Calculated properties

HZO (HfZrO₄) [P1̄], manganese interstitial (Mnᵢ), alloy with ordered site occupancies | DD-RSH-CAM (remark: a lower state may be missing; less sure for a partly filled d or f shell; this method missed its lab check) | transition level above valence band (0/-1) 5.86 eV | transition level below conduction band (0/-1) 0.67 eV
Ti5Si3 [P63/mcm], He trapped at a vacancy of Si, He next to 2 Ti, including the vacancy's formation, He taken from He gas, removed Si referred to the pure element | PBEsol on rescaled r2SCAN geometries (remark: not checked against measurements) | solution energy (without zero-point energy) 5.36 eV | solution energy (with zero-point energy from r2SCAN) 5.43 eV
decomposition of CH₃OH* to CH₂OH* + H* over Ru(101̄5) in the presence of coadsorbed cyclopentadienyl (Cp) at 1.8 nm⁻², in-plane cell area 1.69 nm² | rev-vdW-DF2 (remark: this method missed its lab check on clean surfaces' barriers; the barrier may be too high, as the path starts above the reactants' lowest state) | activation barrier from the adsorbed reactant 0.68 eV | reverse activation barrier from the separately adsorbed products 0.97 eV
gallium(III) nitride (GaN), cadmium–sulfur defect pair (CdGa–SN), charge +1, spin 1/2, about C1 symmetry, nucleus: N with 3 Ga at 1.90 to 1.92 Å and 1 Cd at 2.10 Å, 3.63 Å from the atom with the most spin | HSE06 | isotropic ¹⁴N hyperfine coupling a 2.23 MHz | axial ¹⁴N hyperfine coupling b (A∥ = a + 2b) 4.02 MHz | quadrupole coupling eQVzz/h of ¹⁴N -0.94 MHz | field-gradient asymmetry η 0.81 | net spin on the atom (in its Voronoi cell) 0.075 electrons | net s spin on the atom (in its PAW sphere) 0.002 electrons
amorphous mixed oxide of indium, gallium and zinc in the atomic proportions 2:1:3, O atom (bonded to 1 In, 1 Ga and 2 Zn; 3.15 Å from the defect) at an O vacancy (charge 0; the missing O was bonded to 2 In and 2 Zn; nearest metals In at 1.3 Å, Zn at 2.1 Å, In at 2.4 Å, Zn at 3.1 Å and Zn at 3.1 Å) | LAK on r2SCAN geometries (remark: such values missed their lab check; a learned potential made the glass) | quadrupole coupling C_Q of ¹⁷O 2.40 MHz
Si4O5N2 on Si(001), added S atom (bonded to 2 Si at 2.10 to 2.12 Å with an angle of 95°; 4.0 Å into the amorphous Si4O5N2 from the interface) at an N dangling bond (backed by two Si) with S in place of the N (charge 0; 4.0 Å into the amorphous Si4O5N2 from the interface) in a stack | HSE06 ΔSCF (remark: atoms' shifts narrowly missed their lab check; one small model of the interface) | core-level S 2p3/2 binding energy (from the valence band maximum of Si, calibrated to one measured line) 161.86 eV
Ti diffusion along the Σ11 (332)[1-10] symmetric tilt grain boundary in bcc Mo | RPBE (remark: the same calculation in r2SCAN missed its lab check) | segregation energy from its most stable site in bulk Mo (negative if bound) 0.09 eV
α-cristobalite SiO2(101) with 4.9 single silanols per nm², reaction O-SiH(NMe2)2* + OH → O-SiH(NMe2)(OH)* + NMe2 (ligand's substitution by a radical; following O-H* + SiH(NMe2)3 → O-SiH(NMe2)2* + HNMe2; the grafted Si is bonded to one O of the surface), 1.63 nm² cell | HSE06-D3(BJ)//r2SCAN+rVV10 with a CCSD(T) cluster correction (remark: not checked against measurements; a higher saddle may lie on the way) | transition-state energy (relative to the separated reactants) -1.56 eV | reverse barrier (from the adsorbed products) 0.56 eV | overall barrier (largest rise from any state to a later one, desorption included) 0.72 eV
bare W(110), band of the scissor of CH2 bonded to C and Ru (mixed with the C-C stretch of CH2 bonded to C and Ru; 2 modes per cell) at the reacting site after the step Ru(dmbd)(CO)3 → Ru(dmbd)(CO)2* + CO* (dmbd = 2,3-dimethylbutadiene), 1.1 nm² cell | r2SCAN+rVV10 (remark: such values missed their lab check in r2SCAN+rVV10; the product may have lower forms) | harmonic wavenumber of the band's lowest mode 1503 cm-1 | harmonic wavenumber of the band's highest mode 1509 cm-1
Ru atom occupying the B lattice site of a freestanding h-BN single layer | HSE06 (remark: depends on the cell's size; a hybrid suits the metal reservoir poorly; not checked against measurements) | formation energy when neutral (from hcp Ru and α-B) 7.29 eV
rutile GeO₂ (P42/mnm) containing 7.5×10²⁰ cm⁻³ substitutional Ta on Ge sites (2.08% site fraction), periodically doped with neutral impurities, r2SCAN cell parameters from before doping, excluding SOC | r²SCAN (remark: not checked against measurements; dopant states pin the Fermi level, so the carrier count is an estimate) | band velocity relative to the undoped band's (corrected for the array's band folding, conduction band, at the level that 0.5 electrons per dopant would reach) 0.98 | spectral weight kept by the unfolded band (conduction band, at the level that 0.5 electrons per dopant would reach) 97 % | share of the band on Ta (conduction band, at the level that 0.5 electrons per dopant would reach) 0.2 % | share of the band on the replaced atom before doping (conduction band, at the level that 0.5 electrons per dopant would reach) 1.2 %
the reaction Al(CH3CH(CH2)CH3)Cl2* → AlCl2* + CH3CH(CH2)CH3* on Al-terminated Ni2Al3(10-11) | RPBE//rev-vdW-DF2 | activation barrier from the adsorbed reactant 1.19 eV | energy of the transition state relative to the gas-phase reactant -0.29 eV
a-InGaZnO₄ (6.9 OH/nm²), band of the O-H stretch of hydrogen-bonded OH bonded to In and Zn (one mode per cell) at the reacting site before the step O-H* + AlMe3 → O-AlMe2* + CH4, in-plane cell area of 1.2 nm² | rev-vdW-DF2 (remark: not checked against measurements; one small patch, and a learned potential made the glass) | infrared intensity (per cell, field normal to the surface) 8.1 km/mol
diffusion of the pair of substitutional Cl and a vacancy on Ru sites along the Σ5 (210)[001] symmetric tilt grain boundary in CsCl-type RuAl | r²SCAN (remark: not checked against measurements) | segregation energy from the same defect in bulk RuAl (negative if bound) -1.76 eV
reaction Ni(CH2CHCH2)(Cp)* → Ni(CH2CHCH2)* + (Cp)* on Ni/Si-terminated NiSi(111) precovered with 3.5 CH3 per nm², in-plane cell area 1.16 nm² | harmonic transition-state theory on r2SCAN+rVV10//rev-vdW-DF2 (remark: the same calculation in rev-vdW-DF2 missed its lab check on clean surfaces' barriers; the layer rearranges into a higher form than its reference, and a lower one may exist; the barrier may be far too high, as the path may not begin at the reactant's lowest pose; may be too fast, as any rise to the separated fragments isn't counted) | log10 of the forward rate constant in s⁻¹ (200 °C) 4.9 | log10 of the forward rate constant in s⁻¹ (300 °C) 6.2 | log10 of the forward rate constant in s⁻¹ (400 °C) 7.2
Re [P63/mmc], free-standing 0.45 nm diameter [2-1-10] nanowire, 3 atoms per repeat | PBEsol on rescaled r2SCAN geometries (remark: not checked against measurements) | excess energy over the bulk crystal (0 K) 3.254 eV/atom | excess energy per nominal surface area (0 K) 4.03 J/m²
PtSSe monolayer (Se-Pt-S from the bottom) on SnS₂, the upper layer displaced by 1/6 of the long diagonal of the cell relative to AbC CbA stacking, sites lettered from the bottom, anions upper-case, strained to a shared lattice, AbC AcB at 1/3 | r2SCAN+rVV10 (remark: not checked against measurements) | energy relative to AbC AcB stacking 48.80 meV per unit cell | interlayer spacing between the facing atomic planes 3.509 Å | electrostatic potential step (vacuum above minus below) -762.0 mV
tetragonal P42/nmc HfO₂ with Ti substituting 12.5% of the cations, epitaxially strained to the (111) plane of the polar phase at -2% biaxial strain, in its own lowest-energy orientation, single Hf₂₈Ti₄O₆₄ SQS | r2SCAN+rVV10 (remark: this method missed its lab check; the tetragonal cell is distorted, and is tetragonal only on average) | energy relative to the polar Pca21 film 11.8 meV per formula unit
amorphous GaZnO_x (Ga/Zn = 2/1), O atom (bonded to 2 Ga and 1 Zn; 2.99 Å from the defect) at interstitial H (charge -1; as H on metal; nearest metals Ga at 1.5 Å, Zn at 2.4 Å, Ga at 2.5 Å, Ga at 2.9 Å and Ga at 3.3 Å) | r²SCAN (remark: not checked against measurements; a learned potential made the glass; usually not the lowest form at this charge; without the cell's charged background, about 0.2 eV higher per unit of positive charge; with the core hole its sign may differ) | initial-state O 1s binding-energy shift (relative to its element's mean in the defect-free film) 0.15 eV | initial-state O 1s binding-energy shift (relative to the same atom without the defect) 0.09 eV
rutile germania [P4₂/mnm], nitrogen replacing oxygen (NO), spin magnetic moments of 1 and 0 μB in charge states 0 and -1, respectively | HISS + one-dimensional multiphonon theory with HSE06 coupling (remark: other routes probably dominate; depends on where the coupling is taken; such values missed their lab check badly, and real capture can be far faster) | direct multiphonon capture cross-section at 300 K (electron capture at charge 0) 8.3e-19 cm²
gaseous CH2CCHNH2, 10 Pa in a N₂ background of 100 Pa | unimolecular rate theory on ωB97M(2)//PBE0-D3(BJ) (remark: the same calculation in ωB97M-V missed its lab check on main-group rates; faster routes may be missing) | log10 of an upper bound on the total one-step unimolecular decomposition rate in s⁻¹ (100 °C) -27.5 | log10 of an upper bound on the total one-step unimolecular decomposition rate in s⁻¹ (200 °C) -17.9 | log10 of an upper bound on the total one-step unimolecular decomposition rate in s⁻¹ (300 °C) -11.7 | log10 of an upper bound on the total one-step unimolecular decomposition rate in s⁻¹ (400 °C) -7.5 | temperature at which an upper bound on the total one-step unimolecular decomposition rate reaches 0.01 s⁻¹ 615 °C
bare wurtzite ZnO(101̄0), ordered monolayer of the thiol C6H6S (R-SH → RS* + H*, R = phenyl, H* on a surface anion), 2.39 molecules/nm², 2 per cell | BEEF-vdW on rev-vdW-DF2 geometries (remark: this kind of calculation missed its lab check; such changes were mostly too negative) | change in work function on coating (the step in the vacuum level, with no band bending) -0.35 eV
amorphous InZnO_x (In/Zn = 1/2), O atom (bonded to 2 In and 2 Zn at 2.04 to 2.15 Å), melt-quench model no. 3, without defects | HSE06 on r2SCAN geometries (remark: such values missed their lab check; a learned potential made the glass) | quadrupole coupling C_Q of ¹⁷O 1.61 MHz
hydroxylated α-Al2O3(1-102), with 4.1 terminal OH and 4.1 bridging OH per nm², etch step *Al + *OH + HF(g) + H2O(g) → *Al-F + H2O(g) + H2O(g) (HF turning OH into H2O, with H2O as the proton's relay), 1.22 nm² cell | rev-vdW-DF2//r2SCAN+rVV10 (remark: not checked against measurements; a higher saddle may lie on the way; the barrier may be largely the molecule's release from another site; the saddle covers only a later part of the step) | activation barrier (from the adsorbed state) 0.78 eV | transition-state energy (relative to the separated reactants) -1.76 eV | overall barrier (largest rise from any state to a later one, desorption included) 3.44 eV
the intermediate in the aqueous cleavage of the Ge-O bond of GeH(SiH3)2-OH (a cluster model of SiGe) by F⁻, 3 further explicit waters, etchant at 1 mol/L, associative path; at this point: adduct | ωB97M-V/SMD//B3LYP-D4 | Ge-O Wiberg bond order (bond to the leaving group) 0.58 | intrinsic atomic orbital charge on the central Ge 0.50 e | intrinsic atomic orbital charge on the leaving O -0.90 e | Ge-F Wiberg bond order (new bond) 0.17
amorphous InZnO_x (In/Zn = 5/1), In atom (bonded to 5 O; 3.15 Å from the defect) at an O vacancy with one H 3.7 Å away (charge -1; as H on metal; the missing O was bonded to 3 In; the metals nearest to the vacant site are In at 1.9 Å, In at 2.0 Å, In at 2.4 Å, In at 2.7 Å and Zn at 4.0 Å) | r²SCAN (remark: not checked against measurements; a learned potential made the glass; the structure isn't a minimum in HSE06; it may ionize in a larger cell; metals trap two of the electrons, and in HSE06 such forms are almost never as stable as charge +1; without the cell's charged background, about 0.2 eV higher per unit of positive charge; with the core hole its sign may differ) | initial-state In 1s binding-energy shift (relative to its element's mean in the defect-free film) -0.06 eV | initial-state In 1s binding-energy shift (relative to the same atom without the defect) 0.03 eV
Si–Si oxidation reaction between the ClO⁻ anion and the Si(SiH₃)₂F–SiH₃ molecular cluster model of silicon in water, 3 extra explicit H2O, [etchant] = 1 M, multistep oxidation pathway | ωB97M-V/SMD//B3LYP-D4 (remark: this method missed its lab check; no saddle was found, so a constrained structure stands in for it) | Gibbs energy of the first transition state relative to the separated reactants (Si-O forms, 25 °C) 33.6 kJ/mol
amorphous mixed oxide of indium, gallium and zinc in the atomic proportions 2:3:1, Zn atom (bonded to 4 O at 1.96 to 2.08 Å), melt-quench model no. 6, without defects | HSE06 on r2SCAN geometries (remark: such values missed their lab check; a learned potential made the glass) | quadrupole coupling C_Q of ⁶⁷Zn -19.7 MHz
shorted FeCAP made of (001)-oriented Pca21 Hf₀.₅Zr₀.₅O₂ and Mo(110) electrodes, 8 cation planes thick, ordered alloy, bcc Mo strained to fit the film, single domain, polarization counted from cubic fluorite, with Si in place of all the outermost cations at its top interface, polarized away from the top interface | PBEsol with a finer k-mesh on r2SCAN+rVV10 geometries (remark: the same calculation in HSE06 missed its lab check) | electron barrier (interface that the polarization points away from) 1.44 eV
solid Zr(C17H29)(C7H7) (C17H29 has SMILES CC(C)(C)c1cc(C(C)(C)C)[c-](C(C)(C)C)c1, C7H7 has SMILES C1=CC=C[CH-]C=C1), molecular crystal, space group P21/c, 4 formula units per primitive cell | r2SCAN-D4//rev-vdW-DF2 (remark: the same calculation in rev-vdW-DF2 missed its lab check on differences between like compounds) | static sublimation energy (no vibrations) 113.7 kJ/mol | sublimation enthalpy at 298 K (estimated as the static energy minus 2RT) 108.7 kJ/mol | D4 dispersion part of the static sublimation energy 81.3 kJ/mol
entrance-channel complex of the gas-phase Si(CH₃)₂(OH)₂ + H₂O → Si(CH₃)(OH)₃ + CH₄ protolysis, total electron spin 0 | ωB97X-D3(BJ) | Si-C distance (bond that the reaction breaks) 1.86 Å | Si-C Mayer bond order (bond that the reaction breaks) 1.14 | H-O distance (bond that the reaction breaks) 0.97 Å | H-O Mayer bond order (bond that the reaction breaks) 0.97 | Si-O distance (bond that the reaction forms) 3.28 Å | Si-O Mayer bond order (bond that the reaction forms) 0.05
4H-silicon carbide [P6₃mc], complex formed by vanadium replacing silicon and the hydrogen interstitial, 4H polytype, charge -2, spin 1, on the quasi-cubic site of Si, about Cs symmetry, nucleus: Si with 4 C at 1.82 to 1.91 Å, 3.08 Å from the atom with the most spin, mean of 2 alike | DD-PBE0 on HSE06 geometries (remark: the isotropic part lacks core polarization) | isotropic ²⁹Si hyperfine coupling a -15.9 MHz | axial ²⁹Si hyperfine coupling b (A∥ = a + 2b) -0.80 MHz